Ti₂WCuAl₈ intermetallic (Amm2), mercury at the aluminum position (next to 6 Al, 2 Cu, 2 Ti and 2 W), 1/24 substitution | PET-OMAD-S (machine-learned potential) | substitution energy 0.71 eV